DFT results

Task: estimate the r²SCAN result for CoCs₂O₄ (Pnma, no. 62).
Answer: formation energy per atom -1.22 eV/atom